Computed values

compound	space group	case	theory	result
SiGe5Sb8	Pm	-	rev-vdW-DF2	density of states N(E) averaged over approximately EF ± 0.4 eV 0.362 states/eV per atom
O₄WZr	P2/c, no. 13	-	DFT-PBEsol	density of states N(E) averaged over approximately EF ± 0.4 eV 0.609 states/eV per atom
monoclinic Nb6C5	C2/m	+3% biaxial strain in the (010) plane	DFT-PBEsol	density of states N(E) averaged over approximately EF ± 0.4 eV 0.349 states/eV per atom; strain energy 32.85 meV per atom; ⟨σ∥⟩ (tension positive) 14.16 GPa
Pt8Bi2Te	P4/mmm	at 4.5 GPa	LDA (VWN)	density of states N(E) averaged over approximately EF ± 0.4 eV 0.420 states/eV per atom
C₇GeSi₆Sn₂	P3m1, no. 156	+0.8% biaxial strain in the (0001) plane	DFT (LDA)	density of states N(E) averaged over approximately EF ± 0.4 eV 0.102 states/eV per atom; ⟨σ∥⟩ (tension positive) 2.994 GPa
HfCo6Si2Ge4	P-6m2	-	optB88-vdW	density of states N(E) averaged over approximately EF ± 0.4 eV 0.685 states/eV per atom
Ge₂NiPt₃Si₂	Pm, no. 6	+2.4% uniaxial strain along [001], other dimensions held	DFT (r2SCAN)	density of states N(E) averaged over approximately EF ± 0.4 eV 0.299 states/eV per atom; strain energy 5.943 meV per atom; axial stress under uniaxial loading (tensile positive) 5.029 GPa
Cr₃MoO₈	P2/m, no. 10	-2.4% uniaxial strain along [001]	PBE+U	density of states N(E) averaged over approximately EF ± 0.4 eV 0.220 states/eV per atom; DOS spin polarization near EF 72.32 %; highest spin moment of any atom 2.690 μB